Calculated properties

Crystal  System  Functional  Remark  Result
amorphous In-Zn oxide (In:Zn = 1:5)  Zn atom (bonded to 4 O; 3.24 Å from the defect) at an O vacancy holding one H (charge +1; as H on metal; the missing O was bonded to 4 Zn; nearest metals Zn at 1.9 Å, Zn at 2.0 Å, Zn at 2.0 Å, Zn at 2.6 Å and In at 3.0 Å)  r²SCAN  such values missed their lab check; a learned potential made the glass; the sign means little, as η is near 1  quadrupole coupling C_Q of ⁶⁷Zn -15.6 MHz; field-gradient asymmetry η 0.93
amorphous Ga-Zn oxide (Ga:Zn = 1:1)  Zn atom (bonded to 4 O; 2.88 Å from the defect) at an O vacancy holding one H (charge +1; as H on metal; the missing O was bonded to 3 Ga; nearest metals Ga at 1.9 Å, Ga at 2.4 Å, Ga at 2.8 Å, Zn at 2.9 Å and Zn at 3.4 Å)  LAK on r2SCAN geometries  such values missed their lab check; a learned potential made the glass  quadrupole coupling C_Q of ⁶⁷Zn 13.6 MHz
amorphous gallium zinc oxide with an atomic Ga:Zn ratio of 1:2  Zn atom (bonded to 3 O and 1 H; to 4 O without the defect; 1.67 Å from the defect) at an O vacancy holding two H (charge +2; as one H on metal and a hydroxyl; the missing O was bonded to 1 Ga and 3 Zn; nearest metals Zn at 1.7 Å, Zn at 2.0 Å, Zn at 2.9 Å, Ga at 3.0 Å and Zn at 3.1 Å)  r²SCAN  such values missed their lab check; a learned potential made the glass; includes a lasting rearrangement of the glass  quadrupole coupling C_Q of ⁶⁷Zn 11.5 MHz; field-gradient asymmetry η 0.42
amorphous gallium zinc oxide with an atomic Ga:Zn ratio of 1:5  Zn atom (bonded to 4 O at 1.93 to 2.01 Å), defect-free, quenched sample 6  r²SCAN  such values missed their lab check; a learned potential made the glass  quadrupole coupling C_Q of ⁶⁷Zn -13.0 MHz; field-gradient asymmetry η 0.55
amorphous indium zinc oxide with an atomic In:Zn ratio of 1:2  Zn atom (bonded to 4 O; 3.81 Å from the defect) at an O vacancy holding one H (charge +1; as H on metal; the missing O was bonded to 3 Zn; nearest metals Zn at 1.7 Å, Zn at 1.8 Å, Zn at 2.7 Å, Zn at 2.9 Å and Zn at 3.2 Å)  HSE06 on r2SCAN geometries  such values missed their lab check; a learned potential made the glass; the sign means little, as η is near 1  quadrupole coupling C_Q of ⁶⁷Zn -15.5 MHz